Calculated properties

TiHf2S6 (space group C2/m), two-dimensional (2D) nanosheet, layer count 1 by r2SCAN+D3(BJ) → cleavage energy 0.35 J/m²
CdAg2Mg (space group Fm-3m), (110) surface, 4.7 Å slab by DFT (PBEsol) → mean distance to the nearest neighbour 2.822 Å, distance between the film's outermost nuclei 2.572 Å, shortest distance between two atoms 2.812 Å